Simulation summary

r2SCAN+rVV10 predicts that orthorhombic Ca8P5 (Amm2) has a P 3p electron count per atom (filled states) of 4.9 and an occupied P 3p band centre relative to E_F of -2.59 eV.
r2SCAN+rVV10 predicts that rhombohedral AgReBr6 (R-3) has an Ag 4d electron count per atom (filled states) of 9.8, an occupied Ag 4d band centre relative to E_F of -2.93 eV, a Re 5d electron count per atom (filled states) of 5.2, an occupied Re 5d band centre relative to E_F of -3.39 eV, a Br 4p electron count per atom (filled states) of 5.3 and an occupied Br 4p band centre relative to E_F of -2.69 eV.
r²SCAN gives tetragonal YNi2Ge2 (P4/nmm) a Ge 4p electron count per atom (filled states) of 3.1 and an occupied Ge 4p band centre relative to E_F of -3.60 eV.
r²SCAN predicts that cubic Rh2Ge (Fm-3m) has a Rh 4d electron count per atom (filled states) of 8.4, an occupied Rh 4d band centre relative to E_F of -2.23 eV, a Ge 4s electron count per atom (filled states) of 1.3, an occupied Ge 4s band centre relative to E_F of -9.54 eV, a Ge 4p electron count per atom (filled states) of 2.6 and an occupied Ge 4p band centre relative to E_F of -4.02 eV.
r²SCAN gives rhombohedral PbTa4O11 (R32) a Pb 6s electron count per atom (filled states) of 1.9, a DOS-weighted average of E − E_VBM over occupied Pb 6s states of -4.81 eV, a Pb 6p electron count per atom (filled states) of 0.7, a DOS-weighted average of E − E_VBM over occupied Pb 6p states of -3.00 eV, a Ta 5d electron count per atom (filled states) of 2.3 and a DOS-weighted average of E − E_VBM over occupied Ta 5d states of -3.85 eV.
r2SCAN+rVV10 gives tetragonal LaHfSb (I4/mmm) a Sb 5s electron count per atom (filled states) of 1.4, an occupied Sb 5s band centre relative to E_F of -9.84 eV, a Sb 5p electron count per atom (filled states) of 3.5 and an occupied Sb 5p band centre relative to E_F of -3.17 eV.
r²SCAN predicts that rhombohedral NpTeO6 (R-3) has a Np 6d electron count per atom (filled states) of 1.6, a DOS-weighted average of E − E_VBM over occupied Np 6d states of -3.48 eV, a Np 5f electron count per atom (filled states) of 3.5, a DOS-weighted average of E − E_VBM over occupied Np 5f states of -1.55 eV, a Te 5s electron count per atom (filled states) of 0.7 and a DOS-weighted average of E − E_VBM over occupied Te 5s states of -9.59 eV.
r²SCAN gives monoclinic Sc2Zr3Ge4 (P2_1/c) a Sc 3d electron count per atom (filled states) of 1.8, an occupied Sc 3d band centre relative to E_F of -1.62 eV, a Zr 4d electron count per atom (filled states) of 3.1, an occupied Zr 4d band centre relative to E_F of -1.94 eV, a Ge 4s electron count per atom (filled states) of 1.4 and an occupied Ge 4s band centre relative to E_F of -8.75 eV.
r²SCAN predicts that YCu2AlSi (I4mm) has an Y 4d electron count per atom (filled states) of 2.2, an occupied Y 4d band centre relative to E_F of -2.40 eV, a Cu 3d electron count per atom (filled states) of 9.7, an occupied Cu 3d band centre relative to E_F of -3.65 eV, an Al 3p electron count per atom (filled states) of 2.5 and an occupied Al 3p band centre relative to E_F of -2.94 eV.
r2SCAN+U+rVV10 predicts that monoclinic CuCdBr4 (P2_1/c) has a Cu 3d electron count per atom (filled states) of 9.5, a DOS-weighted average of E − E_VBM over occupied Cu 3d states of -3.32 eV, a Cd 4d electron count per atom (filled states) of 10, a DOS-weighted average of E − E_VBM over occupied Cd 4d states of -7.40 eV, a Br 4p electron count per atom (filled states) of 5.5 and a DOS-weighted average of E − E_VBM over occupied Br 4p states of -1.90 eV.
r2SCAN+rVV10 gives rhombohedral Bi2Te3 (R-3m) a Bi 6s electron count per atom (filled states) of 2.0, a DOS-weighted average of E − E_VBM over occupied Bi 6s states of -10.87 eV, a Bi 6p electron count per atom (filled states) of 2.6, a Te 5s electron count per atom (filled states) of 1.9, a DOS-weighted average of E − E_VBM over occupied Te 5s states of -10.76 eV and a Te 5p electron count per atom (filled states) of 4.3.
r2SCAN+rVV10 predicts that tetragonal BaBi4O6Cl2 (I4/mmm) has an O 2p electron count per atom (filled states) of 5.0, an occupied O 2p band centre relative to E_F of -3.08 eV, a Cl 3p electron count per atom (filled states) of 5.5 and an occupied Cl 3p band centre relative to E_F of -4.32 eV.
r2SCAN+U gives trigonal K3ThU2O9 (P3m1) a U 6d electron count per atom (filled states) of 1.7, a DOS-weighted average of E − E_VBM over occupied U 6d states of -3.92 eV, a U 5f electron count per atom (filled states) of 2.5, a DOS-weighted average of E − E_VBM over occupied U 5f states of -2.25 eV, an O 2p electron count per atom (filled states) of 4.7 and a DOS-weighted average of E − E_VBM over occupied O 2p states of -2.82 eV.
r²SCAN predicts that Tl2CdZnF6 (P4/mmm) has a Zn 3d electron count per atom (filled states) of 10, a DOS-weighted average of E − E_VBM over occupied Zn 3d states of -3.62 eV, a F 2p electron count per atom (filled states) of 5.7 and a DOS-weighted average of E − E_VBM over occupied F 2p states of -2.61 eV.
r2SCAN+rVV10 predicts that Cs3Sn2Br7 (I4/mmm) has a Cs 5p electron count per atom (filled states) of 6.0, a DOS-weighted average of E − E_VBM over occupied Cs 5p states of -9.13 eV, a Sn 5s electron count per atom (filled states) of 1.9, a DOS-weighted average of E − E_VBM over occupied Sn 5s states of -6.14 eV, a Sn 5p electron count per atom (filled states) of 1.6 and a Br 4p electron count per atom (filled states) of 5.5.
r²SCAN predicts that monoclinic Zn4Ga4Sn (C2/m) has a Sn 5s electron count per atom (filled states) of 1.5, an occupied Sn 5s band centre relative to E_F of -6.81 eV, a Sn 5p electron count per atom (filled states) of 2.5 and an occupied Sn 5p band centre relative to E_F of -3.35 eV.